| Crystal | Symmetry | Case | Functional | Remark | Result |
|---|---|---|---|---|---|
| SrCaPt4Sb4 | P4mm | 1 + 1 superlattice | r2SCAN+rVV10 | - | N(E) within ~0.4 eV of E_F 0.451 states/eV per atom |
| GaCr₂ | I4/mmm | - | AM05 | - | N(E) within ~0.4 eV of E_F 0.792 states/eV per atom |
| Sr2RuNbO6 | Fm-3m | - | OFR2 | - | N(E) within ~0.4 eV of E_F 0.304 states/eV per atom; spin polarization near the Fermi level -53.98 %; largest on-site spin moment 0.760 Bohr magnetons |
| Ni₄BC | P6̄m2 | 1 + 1 superlattice | PBEsol | - | N(E) within ~0.4 eV of E_F 0.514 states/eV per atom |
| PdRhLaSbAs | P4/nmm | - | mTASK | - | N(E) within ~0.4 eV of E_F 0.369 states/eV per atom |
| Sn₂Ti₄CP | P6̄m2 | 2 + 2 superlattice | r2SCAN | - | N(E) within ~0.4 eV of E_F 0.568 states/eV per atom |
| RuFeSi₄ | P4/mmm | 1 + 1 superlattice | r2SCAN | - | N(E) within ~0.4 eV of E_F 0.336 states/eV per atom |
| BiAu₄In₂Sb | Amm2 | 1 + 1 superlattice | LDA | - | N(E) within ~0.4 eV of E_F 0.392 states/eV per atom |
| BiAg | Pmma | - | r2SCAN | - | N(E) within ~0.4 eV of E_F 0.405 states/eV per atom |
| ordered Hf₀.₅Ti₀.₅V₂MoN₂ | Pmm2 | 1 + 1 superlattice | r2SCAN+rVV10 | - | N(E) within ~0.4 eV of E_F 0.598 states/eV per atom |
| In₂Rh | Fm3̄m | - | HSE06 | - | N(E) within ~0.4 eV of E_F 0.415 states/eV per atom |
| Cu₂Co | Cmcm | - | SCAN+rVV10 | - | N(E) within ~0.4 eV of E_F 0.462 states/eV per atom; spin polarization near the Fermi level -34.24 %; largest on-site spin moment 1.838 Bohr magnetons |
| Pd₂Te | P6₃/mmc | - | optPBE-vdW | - | N(E) within ~0.4 eV of E_F 0.563 states/eV per atom |
| CoCr₃Nb₂ | R3̄m | - | LDA | - | N(E) within ~0.4 eV of E_F 1.348 states/eV per atom |
| AgYMg₂ | F4̄3m | - | HSE06 | - | N(E) within ~0.4 eV of E_F 0.509 states/eV per atom |
| AuSrSi | P6̄m2 | - | HSE06 | - | N(E) within ~0.4 eV of E_F 0.415 states/eV per atom |
| AlZrHf | C2/m | 2 + 2 superlattice | r2SCAN | - | N(E) within ~0.4 eV of E_F 0.791 states/eV per atom |
| CrRh3Zn2 | P4/mmm | - | r2SCAN | - | N(E) within ~0.4 eV of E_F 0.622 states/eV per atom; spin polarization near the Fermi level 43.17 %; largest on-site spin moment 2.631 Bohr magnetons |
| ordered ScFeSi₀.₇₅Ge₀.₂₅ | Pm | - | r2SCAN+rVV10 | doubtful: a missing or small moment may come from starting with too little spin, or none | N(E) within ~0.4 eV of E_F 0.972 states/eV per atom |
| NiPd₄Fe₃ | I4/mmm | - | HSE12 | doubtful: the cells may be in different spin or electronic states, so their differences needn't come from the stated change | N(E) within ~0.4 eV of E_F 0.311 states/eV per atom; spin polarization near the Fermi level -39.92 %; largest on-site spin moment 3.642 Bohr magnetons |
| L12 GaPt₃ | - | - | PBEsol | - | N(E) within ~0.4 eV of E_F 0.573 states/eV per atom |
| RuCo₃Y₂Si₂Ge₂ | Pm | 2 + 2 superlattice | PBEsol | - | N(E) within ~0.4 eV of E_F 0.617 states/eV per atom; spin polarization near the Fermi level 6.10 % |
| PtTaSe₃Te | P3m1 | - | M11-L | - | N(E) within ~0.4 eV of E_F 0.368 states/eV per atom |
| ordered LaZr₀.₅Ti₀.₅Si | P4̄m2 | - | PBEsol | - | N(E) within ~0.4 eV of E_F 1.179 states/eV per atom |
| ordered Co₂PtAl₁.₅Ga₁.₅ | Pmmm | 1 + 1 superlattice | r2SCAN-L | - | N(E) within ~0.4 eV of E_F 0.399 states/eV per atom |
| Cr₂W | Fd3̄m | - | PBEsol | - | N(E) within ~0.4 eV of E_F 1.311 states/eV per atom |
| FeMnTa₈P₂ | P4/m | 2 + 2 superlattice | MS0 | - | N(E) within ~0.4 eV of E_F 0.769 states/eV per atom; spin polarization near the Fermi level -9.49 %; largest on-site spin moment 1.320 Bohr magnetons |
| WVLa₂N₄ | Pmma | 2 + 2 superlattice | HISS | - | N(E) within ~0.4 eV of E_F 0.266 states/eV per atom |
| Pt₂FeMo | P4/mmm | - | HSE06 | - | N(E) within ~0.4 eV of E_F 0.365 states/eV per atom; spin polarization near the Fermi level -15.51 %; largest on-site spin moment 3.455 Bohr magnetons |
| ordered CaHf₀.₅Ti₀.₅Sb₂ | P2₁/m | 2 + 2 superlattice | r2SCAN | - | N(E) within ~0.4 eV of E_F 0.319 states/eV per atom |
| MoWCoNi | P4/nmm | 1 + 1 superlattice | SCAN+rVV10 | - | N(E) within ~0.4 eV of E_F 0.617 states/eV per atom; spin polarization near the Fermi level 27.62 %; largest on-site spin moment 1.304 Bohr magnetons |
| Ti3Sn | Pm-3n | - | rMS-RPBEl | - | N(E) within ~0.4 eV of E_F 1.461 states/eV per atom |